compound	functional	remark	result
H-elimination step cyclo[CH2CH2CH2CH2CH2CH2CH2CH]* → cyclo[CH2CH2CH2CH2CH2CH2CHCH]* + H* on an Ir(100) slab	optB88-vdW//rev-vdW-DF2	the same calculation in rev-vdW-DF2 missed its lab check	forward activation barrier from the adsorbed reactant 0.25 eV
decomposition of chemisorbed or physisorbed HN(CH3)2 to surface-bound CH3NHCH2 and H on Co/Si-terminated CoSi2(110)	r2SCAN+rVV10//rev-vdW-DF2	the same calculation in rev-vdW-DF2 missed its lab check	forward activation barrier from the adsorbed reactant 0.87 eV; apparent activation barrier, referenced to the gas-phase reactant -0.50 eV
cyclo[CH2CH2CH2CH2CH2CH2CHCH]* → cyclo[CH2CH2CH2CHCH2CH2CHCH]* + H* on the Al/Cu-terminated η2-CuAl(001) surface (axes b < c < a)	r2SCAN+rVV10//rev-vdW-DF2	the same calculation in rev-vdW-DF2 missed its lab check	forward activation barrier from the adsorbed reactant 2.18 eV; apparent activation barrier, referenced to the gas-phase reactant 0.83 eV
the reaction Al(CH3CH(CH2)CH3)* → Al* + CH3CH(CH2)CH3* on Al-terminated NiAl(100)	r2SCAN+rVV10//rev-vdW-DF2	the same calculation in rev-vdW-DF2 missed its lab check; the barrier may be too low, as DFT didn't follow the whole path	forward activation barrier from the adsorbed reactant 0.70 eV